Calculated properties

compound  symmetry  system  functional  result
Ca2Ti3N5  R-3m, No. 166  -  r2SCAN  K_0 210 GPa
Mo2B  Fddd  (013) surface  r2SCAN  E_vac − E_F 4.7 eV
MgVO2  P4/mmm  -  r²SCAN+U  max. atomic moment 2.18 μ_B; magnetization 0.00 T; energy gain of the FM state over the most stable alternative spin configuration -289 meV per magnetic atom
NaTaSe2  P63/mmc  -  r²SCAN+rVV10  formation enthalpy -1.1 eV per atom